First-principles data

| formula | symmetry | system | functional | remark | result |
|---|---|---|---|---|---|
| gas-phase abstraction Ru(CH2CHCH2)2(cod) + CH3 → Ru(cyclo[CH2CH2CHCHCH2CHCHCH])(CH2CHCH2)2 + CH4 | - | cod: 1,5-cyclooctadiene | ωB97X-D3(BJ) | - | distance between the C and H atoms of the reacting bond in the first reactant 1.11 Å; MBO of the reacting C–H bond in reactant 1 0.94; atomic charge of Ru in the first reactant from Hirshfeld population analysis 0.40 e; Hirshfeld (stockholder) charge on the carbon atom at the site of reaction in the first reactant -0.08 e |
| added helium atom in amorphous Ti35Si22N43 | - | in one cell, at the highest saddle of the easiest endless path, with nearby atoms N 1.99, Ti 1.99, N 2.03, Ti 2.30, Ti 2.43 Å away | r2SCAN meta-GGA | a learned potential made the glass | He net atomic charge (Bader partitioning) -0.07 e; approximate partial molar volume of helium (per atom) 4.7 Å^3; change in the cell's magnetic moment on adding He -2.04 μB; max. host atom displacement (Ti moves most) 1.00 Å |
| single Hf atom adsorbed at the B step edge (triangular microfacet) of Ti(0001) | - | - | transition-state theory on RPBE with PBEsol's prefactor | the same calculation in r2SCAN+rVV10 missed its lab check on barriers; the adatom is metastable, as it's lower once it enters or rearranges the surface | hopping rate per path along the step edge, at its foot, at 25 °C 1.5e+08 s⁻¹; hopping rate per path along the step edge, at its foot, at 100 °C 9.4e+08 s⁻¹; hopping rate per path along the step edge, at its foot, at 250 °C 7.9e+09 s⁻¹; hopping rate per path along the step edge, at its foot, at 400 °C 2.6e+10 s⁻¹ |
| SiO2 on strained Si0.75Ge0.25(110) lattice-matched in plane to Si | - | Si atom (bonded to 1 O at 1.64 Å, 1 N at 1.82 Å and 2 Si at 2.43 to 2.47 Å; bonded to the added N; 0.8 Å into the Si0.75Ge0.25 from the interface) at a Si dangling bond (backed by three Si, a centre of the Pb family) with N in place of the Si (charge 0; 1.2 Å into the Si0.75Ge0.25 from the interface) in a stack | PBEsol ΔSCF on HSE06 geometries | atoms' shifts narrowly missed their lab check; one small model of the interface; the frozen core made Si's shifts 12% too large in test molecules | Si 2p CLS vs. the mean BE in the defect-free Si0.75Ge0.25 interior 1.69 eV; initial-state component of the Si 2p binding-energy shift, referenced to the average peak position inside the pristine Si0.75Ge0.25 1.19 eV; Si 2p CLS, final-state term (zero at the mean line inside defect-free Si0.75Ge0.25) 0.50 eV |
| HI* dissociation into H* and I* on (CH3)3CN-covered Mo(110) ((CH3)3CN coverage 2.9 nm⁻²) | - | 1.75 nm² surface supercell | harmonic transition-state theory on RPBE//rev-vdW-DF2 | the saddle is mainly another motion than the bond's breaking | log10 of the site-normalized backward rate constant in s⁻¹ at unit coverages, 300 °C -9.4 |
| C2H6/D0_23-ZrAl3(110) (Al-terminated) | - | - | RPBE//rev-vdW-DF2 | the same calculation in rev-vdW-DF2 missed its lab check | chemisorption or physisorption energy (negative if bound) 0.08 eV; E_form using CH4 gas and H2 gas as references 0.90 eV |
| gaseous VH(vinyl)3⁻ | - | triplet, rearranged, anion of: hydridotrivinylvanadium | ωB97X-D3(BJ) | - | net atomic charge of vanadium in the Hirshfeld scheme 0.27 e; net Hirshfeld spin population at the V site 1.87 |
| Al vacancy in the near-interface region of SiO2 on polar-face Al0.25Ga0.75N | - | 5.8 Å into the Al0.25Ga0.75N from interface 1, the metal face, (0001), of Al0.25Ga0.75N against SiO2, at a site bonded to 4 N, Fermi level at the VBM of Al0.25Ga0.75N, against fcc Al | r2SCAN meta-GGA | one site in one model; a broken-symmetry spin state; not checked against measurements | formation energy of the defect with charge q = +1 9.10 eV |
| non-crystalline In–Ga–Zn oxide with [In]:[Ga]:[Zn] = 3:1:2 | - | metal with a share of the trapped electrons at an O vacancy (charge 0) | r2SCAN meta-GGA | such values missed their lab check, which had only other elements; a learned potential made the glass; some sites may ionize in a larger cell; some sites include a lasting rearrangement of the glass | unsigned ¹¹⁵In QCC (C_Q), avg. of 31 In sites 231 MHz; lowest absolute value of C_Q(¹¹⁵In) across 31 sites occupied by indium 96 MHz; largest absolute ¹¹⁵In quadrupole coupling constant C_Q among 31 sites where the atom is In 562 MHz; 1σ variation over 31 In sites in the unsigned ¹¹⁵In NMR quadrupolar coupling C_Q 105 MHz; unsigned ¹¹⁵In QCC (C_Q), avg. of the 6 sites with In–O CN of 3 314 MHz; unsigned ¹¹⁵In QCC (C_Q), avg. of the 14 sites with In–O CN of 4 233 MHz |
| NH3 adsorbed on Ir(211) with an F precoverage of 12.8 nm⁻² | - | 1.09 nm² surface supercell | RPBE//rev-vdW-DF2 | the same calculation in rev-vdW-DF2 missed its lab check on clean surfaces; the layer rearranges into a higher form than its reference, and a lower one may exist | chemisorption or physisorption energy (negative if bound) -1.54 eV; E_ads − E_ads(clean surface), positive if weaker -0.59 eV |
| tetragonal SrTiO3 | I4/mcm, #140 | Rh replacing Ti, charge 0, spin 1/2, about C1 symmetry, nucleus: O with 2 Ti at 1.93 to 1.98 Å and 2 Sr at 2.64 to 2.68 Å, 4.26 Å from the atom with the most spin | r2SCAN on HSE06 geometries | some of the distortion may be the host's own; in a test radical the isotropic part was over 25% off the all-electron value | a_iso(¹⁷O) -1.80 MHz; ¹⁷O anisotropic hfi parameter (A∥ − a)/2 -1.56 MHz |
| Ru(C2H5)Cp(CO)2* → Ru(CH3CH)Cp(CO)2* + H* on Ru(10-15) precovered with 4.1 C2H5 per nm² | - | 1.69 nm² surface supercell | harmonic transition-state theory on r2SCAN+rVV10//rev-vdW-DF2 | the same calculation in rev-vdW-DF2 missed its lab check on clean surfaces' barriers; any barrier to entering the layer is left out; may be too fast, as any rise to the separated fragments isn't counted | log10 of the probability of reaction per impinging gas molecule at 300 °C, provided the layer does not block it 0.0 |
| shorted capacitor of polar (Pca21) Hf0.5Zr0.5O2 (001) on Ti-ended TiN(111) and under Au(111) | - | 8 cation planes thick, ordered alloy, rock-salt TiN and fcc Au strained to fit the film, abrupt single-domain model, polarization counted from cubic fluorite, polarized toward the top interface, planes counted from the interface that the polarization points away from | r2SCAN+rVV10 | not checked against measurements; an electrode reconstructed | DOS at the Fermi level in cation layer 1 0.14 per eV per cation; DOS at the Fermi level in cation layer 2 0.0048 per eV per cation; DOS at the Fermi level in cation layer 3 0.00037 per eV per cation; DOS at the Fermi level in cation layer 4 3.3e-05 per eV per cation; DOS at the Fermi level in cation layer 5 3.8e-05 per eV per cation; DOS at the Fermi level in cation layer 6 0.00045 per eV per cation |
| AlN | - | Hf replacing Al adjacent to O replacing N, charge -2, atom: Al with 1 O at 1.88 Å and 3 N at 1.95 to 1.97 Å, 1.9 Å from the defect | HSE06 ΔSCF on r2SCAN geometries | such values missed their lab check, which had only other elements | binding-energy shift of the Al 2p photoemission peak from its position in the defect-free material -1.41 eV |
| rutile SnO2 | P42/mnm | F on O's site next to N on O's site, charge +1, spin 1/2, about C2v symmetry, nucleus: Sn with 5 O at 2.03 to 2.07 Å and 1 N at 2.15 Å, 2.15 Å from the atom with the most spin | DD-PBE0 on HSE06 geometries | - | spin density integrated over the atom's Voronoi cell -0.005 electrons |
| water-induced Ga–P bond scission in aqueous Ga(OH)2(H2O)-PH2 (a molecular model of GaP) | - | neat H₂O, hydrolytic route, 6 added explicit H₂O | r2SCAN-D4/SMD//B3LYP-D4 | this method missed its lab check; includes the metal's uptake of water; the metal may hold too few waters | G_INT − ΣG(isolated reactants) at 25 °C for the intact-bond intermediate with nothing new on the metal apart from water -14.8 kJ mol⁻¹ |